LDA run on CdZnO2 (R3m), (11-20) surface, 10.0 Å film finished: surface energy per unit area = 0.88 J/m2
PET-OMat-S (machine-learned potential) run on Sr2ZrSnO6 (P4/mbm), (100) surface, 8.7 Å film finished: surface energy per unit area = 1.01 J/m2